{"formula": "Al2S6Zn3", "sg": "R3", "case": "Ga at the Zn position, 1-in-9 replacement", "xc": "r2SCAN+rVV10", "total spin moment m_s of the cell [μB]": 1, "highest spin magnetic moment among all atomic sites [μB]": 0.293}